According to r²SCAN+rVV10 with HSE06 band edges, MgB$_{2}$(10-10) [P6/mmm] on Na$_{2}$HgO$_{2}$(001) [I4/mmm], fit 4 (remark: this method failed a lab check: a barrier's change between two metals on one substrate) has an electron barrier of 1.72 eV and a hole barrier of 1.07 eV.
According to r²SCAN+rVV10 with HSE06 band edges, Li(110) [Im-3m] on YFeO$_{3}$(100) [Pnma] (remark: this method failed a lab check: a barrier's change between two metals on one substrate) has an electron barrier of 0.791 eV and a hole barrier of 2.84 eV.
According to r²SCAN+rVV10, In(101) [I4/mmm] on top of MnSb(10-10) [P6$_{3}$/mmc] has a work of separation of 0.978 J/m², a shortest distance across of 2.77 Å and a contact potential of -0.676 eV.
At the r²SCAN+rVV10 level, P-3m1 CaMg2Bi2(0001) on P63/mmc BaAgSb(11-20), fit 2 shows a work of separation of 0.933 J/m², a shortest distance across of 2.80 Å and an interface dipole of -0.00529 eV.
At the r²SCAN+rVV10 level, Ti$_{3}$O(0001) [P-31c] on top of MoSe$_{2}$(0001) [P6$_{3}$/mmc] (remark: this method failed a lab check: work of separation) shows a work of separation of 1.70 J/m².
At the r²SCAN level, Ti3Si (space group Pm-3m) shows a formation energy of -0.4 eV/atom.
According to r²SCAN+rVV10 with HSE06 band edges, a vertical Sb$_{2}$Te$_{2}$Se/SnSe$_{2}$ heterostructure of monolayers (remark: unreliable, as it has next to no gap; this method failed a lab check: barrier for holes) has a hole barrier from the lower sheet into the upper of -1.16 eV.
At the r²SCAN+rVV10 level, C2/m Ni3Sn4(20-1) on P21/m Pt6Si5(001) shows a work of separation of 2.60 J/m², a shortest distance across of 2.32 Å and a contact potential of -0.753 eV.
At the r²SCAN+rVV10 with HSE06 band edges level, Ir(111) [Fm-3m] on K$_{2}$SnCl$_{6}$(111) [Fm-3m] (remark: this method failed a lab check: a barrier's change between two metals on one substrate) shows an electron barrier of 0.104 eV and a hole barrier of 3.59 eV.
At the r²SCAN+rVV10 level, PtCoO$_{2}$(0001) [R-3m] on top of LaSb(100) [Fm-3m], fit 2 shows a work of separation of 3.78 J/m², a shortest distance across of 2.53 Å and a contact potential of 1.17 eV.
According to r²SCAN+rVV10, GdSb(100) [Fm-3m] on top of SrMg$_{2}$N$_{2}$(0001) [P-3m1] (remark: this method failed a lab check: work of separation) has a work of separation of 0.956 J/m².
At the r²SCAN+rVV10 level, Pb(100) [Fm-3m] on top of Ga$_{7}$Te$_{10}$(01-12) [R32] (remark: this method failed a lab check: work of separation) shows a work of separation of 0.732 J/m².
At the r²SCAN+rVV10 level, Fm-3m Al(100) on Pnnm OsAs2(101) shows a shortest distance across of 2.45 Å and an interface dipole of -0.416 eV.
At the r²SCAN+rVV10 level, Ni$_{2}$B(101) [I4/mcm] on top of ZnO(10-10) [P6$_{3}$mc] (remark: this method failed a lab check: work of separation) shows a work of separation of 2.08 J/m².
According to r²SCAN+rVV10, bilayer AlSiSe3 has a normal stiffness of 47.3 GPa/nm, a shear stiffness of 8.79 GPa/nm and a gap between the layers' outermost nuclei of 3.43 Å.
According to r²SCAN+rVV10, Na(110) [Im-3m] on top of Ta$_{2}$O$_{5}$(111) [C2/c] (remark: this method failed a lab check: work of separation) has a work of separation of 1.12 J/m².